{"formula": "Cu(100), with half a layer of Cl in fourfold hollows (c(2×2))", "case": "recoil ejection of CuCl from the surface, collective kick of the CuCl unit (shared ligands in) along the surface normal, outward, 8 Cu–Cu, 1 Cu–Cl and 3 Cl–Cu bonds to the surface, Cu at −1.66 Å relative to the highest atom, 1.01 nm² cell, 0 K, one 6.222 eV trajectory", "xc": "r²SCAN molecular dynamics", "force on the CuCl group directed back towards the surface at 134.57 fs [eV/Å]": 0.93, "force on the CuCl group directed back towards the surface at 162.53 fs [eV/Å]": 0.92, "force on the CuCl group directed back towards the surface at 194.78 fs [eV/Å]": 1.24, "force on the CuCl group directed back towards the surface at 236.71 fs [eV/Å]": 0.74, "force on the CuCl group directed back towards the surface at 294.49 fs [eV/Å]": 0.22}